Computed values

crystal & symmetry & method & remark & result \\
\hline
MgZnPtO4(100) surface & P4_122 & r²SCAN & may be polar & surface energy σ 1.88 J m-2 \\
GaBi2Te(100) surface & P4/mmm & r2SCAN+rVV10 & - & surface energy σ 0.29 J m-2 \\
orthorhombic lanthanum yttrium oxide & Pnma & the Bethe-Salpeter equation for an X-ray absorption spectrum (on r2SCAN's bands) & at one of O's 2 sites & BSE absorption cross-section at the first O K-edge peak 2.30 Mb \\
Mg2Ni2Sn & P4/mbm & r2SCAN, with independent particles & - & imaginary refractive index k of the film at 193 nm 1.76; film RI at 193 nm 1.12; film thickness required to reach an optical density of 3 at 193 nm 64 nm \\
ordered ZrGe0.5Si1.5 & C222_1 & r²SCAN & - & rigidity modulus 98 GPa; Young's modulus 235 GPa \\
C14 VBe2 & - & r²SCAN & - & rigidity modulus 135 GPa; Young's modulus 314 GPa \\
ScHfSb & P4/nmm & r2SCAN, from the Fermi surface & - & average plasma frequency ωp 3.44 eV \\
Ca4SiN4 & P2_1/c & Kwant, on bands from HSE06 with spin-orbit coupling & or more & tunnelling resistance at zero bias 5 log₁₀ of Ω cm² \\
Mg3Ag3Ga8 & Immm & anisotropic Eliashberg theory in r2SCAN & - & r2SCAN superconducting critical temperature from the anisotropic Eliashberg equations 0.2 K \\
PrZnSn & P63/mmc & r²SCAN & - & volume 25.3 Å³ per atom \\
Ta6SiC3 & P2_1/m & r²SCAN & - & hyperbolic window width ΔE 0.00 eV; CIELAB chroma C*ab 2; L* value 77; redness (a*) 1; b* 1; minimum principal-axis plasma energy ħω_p,min 2.25 eV \\
LaPd2Al2 & P4/nmm & r²SCAN & - & intraband plasma energy at the r2SCAN level 4.31 eV; electrical resistivity of a square nanowire 8 nm wide at 300 K (r2SCAN) 51.7 micro-ohm cm; electrical resistivity due to phonon scattering at 77 K, calculated with Ziman's formula and the r2SCAN functional 10.69 micro-ohm cm; Drude momentum relaxation time at T = 300 K calculated with r²SCAN 5.0 fs; temperature coefficient of resistivity (TCR) due to electron-phonon scattering at 300 K 0.350 % per K; r2SCAN electrical resistivity anisotropy ratio (max/min) 3.02 \\